Calculated properties

Formula & Symmetry & Method & Formation energy [eV per atom] \\
\hline
AlBa$_2$N$_3$Ni & C2/m, monoclinic & r2SCAN & -0.64 \\